{"compound": "Al(N(CH3)2)2(CH3O) adsorbed on Al-terminated Al3Ta(110)", "method": "rev-vdW-DF2", "r(Al–O) within the adsorbate [Å]": 1.86, "r(C–O) within the adsorbate [Å]": 1.43}